Computed values

GaTlTeS (space group Fmmm), temperature: 900, bands: hse06, doping: 19 by Boltzmann transport in two models of scattering (r2SCAN's bands fitted to HSE06's, with spin-orbit coupling) => two-signed S(900 K) 10 uV/K
strontium molybdenum oxide SrMo$_5$O$_8$ (space group P2$_1$/c), temperature: 900, bands: hse06, doping: 19 by Boltzmann transport in two models of scattering (r2SCAN's bands fitted to HSE06's, with spin-orbit coupling) => two-signed S(900 K) 0.0 uV/K